Simulation summary

| Crystal | System | Theory | Remark | Result |
|---|---|---|---|---|
| freestanding (100)-oriented rutile TiO2 (P42/mnm) film 6 cation layers thick | 2×2 cell, with 5 H2O taken up on each face per 54 Å² cell | r2SCAN+rVV10 | not checked against measurements | average net cation charge from Bader analysis in cation layer 1 from the surface, mean of both surfaces 2.32 e; average net cation charge from Bader analysis in cation layer 2 from the surface, mean of both surfaces 2.36 e; average net cation charge from Bader analysis in cation layer 3 from the surface, mean of both surfaces 2.36 e |
| Mo(110), with half a layer of O in threefold hollows (2×1) | reaction SiMe3(NMe2) → C5H14NSi* + H* (by C-H scission, on the surface's metal atoms; SiMe3(NMe2) = (dimethylamino)trimethylsilane), 1.12 nm² cell, gas at 10 Pa | transition-state theory on optB88-vdW//r2SCAN+rVV10 | r2SCAN+rVV10 missed its lab check on sticking probabilities | Arrhenius Ea of the reaction from the adsorbed state at 250 °C 0.27 eV; log10(k/s⁻¹) from the adsorbed state at 250 °C 12.2; log10(k_−1/s⁻¹) for the reverse step at 250 °C 12.5; log10 of the reaction probability at 250 °C -0.1 |
| a-InGaZnO4 obtained at a quenching rate of 3 K ps⁻¹ | O atom (bonded to 2 In, 1 Ga and 1 Zn; to 2 In and 2 Zn without the defect; 3.36 Å from the defect) at an O vacancy holding two H (charge +2; as one H on metal and a hydroxyl; the missing O was bonded to 1 In, 1 Ga and 2 Zn; nearest metals Ga at 1.9 Å, Zn at 2.1 Å, Zn at 2.5 Å, In at 2.6 Å and Ga at 3.5 Å) | r²SCAN | not checked against measurements; a learned potential made the glass; includes a lasting rearrangement of the glass; without the cell's charged background, about 0.2 eV higher per unit of positive charge; with the core hole its sign may differ | initial-state O 1s core-level shift (CLS) from the mean O binding energy in the defect-free film 0.25 eV; O 1s binding energy shift in the initial-state approximation, relative to the same atom without the defect 0.50 eV |
| amorphous Si3N4 with 4.3 NH2 and 4.3 NH per 100 Å² of surface | full inhibitor layer of 1,2-ethanedithiol (bound by ethanedithiol + NH2* → C2H5S2* + NH3), 1.16 nm² cell, 3.4 molecules per nm² | HSE06-D3(BJ)//r2SCAN+rVV10 | r2SCAN+rVV10 missed its lab check on layers' densities and losses; one patch of a glass that a learned potential made; the slab has a lower form; this layer may not form | mean reaction energy, ΔE_rxn, per molecule -0.48 eV; ΔE for re-adding the most weakly bound molecule to the layer -0.50 eV |
| the gas-phase dissociative electron attachment e⁻ + GaI → Ga + I⁻ | - | PBE0-D3(BJ)//ωB97X-D3(BJ) | not checked against measurements | 0 K thermochemical threshold energy 0.52 eV |
| gas-phase reaction e + InF(NH2)2 → NH2⁺ + InF(NH2) + 2e | - | r2SCAN-D4//ωB97X-D3(BJ) | not checked against measurements | 0 K thermochemical threshold energy 13.77 eV |
| porous OSG low-k dielectric (SiCOH) with Si:CH3 = 3:2 (represented by Si27C18O45H54) | reaction Si-O + H2 → Si-H + H-O of one molecule with one Si-O bond, at the bond with the lowest transition state found | PBE0-D3(BJ) on r2SCAN+rVV10 geometries | barely checked against measurements; the glass is a bond-switching model; probably about 0.2 eV too low, to judge by coupled cluster on molecules | activation energy Ea from the lowest-energy pre-reaction state at the bond 2.40 eV |
| a-In–Ga–Zn–O with cation ratio In:Ga:Zn = 1:3:6 | O atom (neighbours Ga at 1.85 Å (which has 3 O), Zn at 1.99 Å (4 O), In at 2.17 Å (5 O); 2.41 Å from the defect) at an O vacancy (charge 0; the missing O was bonded to 1 In, 2 Ga and 1 Zn; nearest metals Ga at 1.7 Å, Ga at 1.7 Å, Zn at 1.8 Å, In at 2.7 Å and Ga at 3.2 Å), 1 eV broadening, energy scale calibrated to ZnO's measured peak | LAK with a full core hole on r2SCAN geometries | not checked against measurements; a learned potential made the glass | absolute height of the 1st of 3 peaks in the oxygen K-edge absorption spectrum 0.79 Mb; O K-edge absorption cross section at the 2nd of 3 peaks 0.96 Mb; σ_abs at the 3rd of 3 O K-edge peaks 0.50 Mb |
| W (110), bare | reaction HfCl4 → HfCl3* + Cl* at a full inhibitor layer of 1,2,4-triazole (bound by triazole → C2H3N3*; 2.7 per nm²), less one molecule per cell,, 1.48 nm² cell | optB88-vdW//r2SCAN+rVV10 | not checked against measurements; an unconfirmed saddle | apparent activation energy relative to the separated reactants -2.87 eV; activation energy from the adsorbed state 0.16 eV; change in transition-state energy on inhibition, inhibited minus uninhibited, most favourable site on each surface -0.43 eV |
| Ru(0001) bearing 4.0 terrace Cl per nm² | etch step *RuO2Cl + *Cl → RuO2Cl2(g) (the Ru is an adatom, and takes Cl from the terrace), 1.01 nm² cell | RPBE//r2SCAN+rVV10 | not checked against measurements | ΔE_rxn (to separated products) 3.45 eV; ΔE to the adsorbed final state, prior to desorption 0.45 eV; E_des of the gaseous product 3.00 eV |
| the gas-phase dissociative electron attachment e⁻ + SnH3I → SnH3 + I⁻ | - | r2SCAN-D4//ωB97X-D3(BJ) | not checked against measurements | 0 K thermochemical threshold energy -0.29 eV |
| H-terminated Si(111) surface, one H atop each top Si atom, after I substitution of 2.6 H nm⁻² | removal of one surface atom as SiI(g), 1.15 nm² cell | RPBE//r2SCAN+rVV10 | not checked against measurements; an upper bound | ΔE_rem (minimum over sites found, any ligands supplied by the surface) 5.15 eV |